Calculated properties

vdW-DF3-opt1 run on MgLaAu₂Zn₂ (C2/m) finished: electronic density of states near the Fermi level (within about 0.4 eV) = 0.572 states/eV per atom
PET-OMat-S (machine-learned potential) run on Sc2Zn2O5 (R3m), Y substituting for Sc (5-fold site), 1 in 8 finished: ΔE_sub = 0.91 eV
LDA run on V₂MoMn (P4/mmm) finished: electronic density of states near the Fermi level (within about 0.4 eV) = 0.656 states/eV per atom
HSE06 run on Mg₃IrCu₂(101̄0) slab (P3̄m1), 7.6 Å film finished: WF = 3.34 eV
HSE06 run on Co₄InSe₈ (F4̄3m), neutral In on the Co site (In_Co), 26-atom cell, from the pure elements (remark: doubtful: it includes the strain energy of another functional's geometry) finished: defect formation enthalpy ΔHf = 0.20 eV
SCAN+rVV10 run on CoPdO3 (R-3), neutral Co interstitial, 40-atom cell, from the pure elements (remark: doubtful: it includes the strain energy of another functional's geometry) finished: defect formation enthalpy ΔHf = 0.74 eV
HISS run on CuAu-I-type PtMn, substitutional Si on the Pt site (Si_Pt), 1 in 16 (remark: doubtful: the run may have ended in a false, metastable or unconverged electronic or spin state) finished: electronic density of states near the Fermi level (within about 0.4 eV) = 0.252 states/eV per atom, maximum site-projected spin moment = 4.348 Bohr magnetons
HSE06 run on GaAl₂PSb₂(010) slab (Cm), 6.3 Å film finished: calculated Eg (direct) = 0.973 eV
r²SCAN run on Fe3Al (Fm-3m), Ca substituting for Fe (next to 4 Al and 4 Fe), 1 in 24 finished: electronic density of states near the Fermi level (within about 0.4 eV) = 0.688 states/eV per atom, spin polarization near the Fermi level = -50.14 %, total spin moment per cell = 57.09 Bohr magnetons, maximum site-projected spin moment = 2.703 Bohr magnetons
r²SCAN run on Y₂RhSn(010) slab (P2₁/m), 3.9 Å film finished: mean nearest-neighbor separation = 2.618 Å, film thickness (nucleus to nucleus) = 2.162 Å, minimum nearest-neighbour distance = 2.540 Å
PBEsol run on Sc₂BiSe (R3m), neutral Se-site vacancy (V_Se), 28-atom cell finished: electronic density of states near the Fermi level (within about 0.4 eV) = 0.722 states/eV per atom
PET-OMat-S (machine-learned potential) run on IrPt2Al3 (I4/mmm), neutral Ir-on-Pt antisite (next to 8 Al and 4 Ir), 24-atom cell, from the pure elements finished: defect formation enthalpy ΔHf = 0.09 eV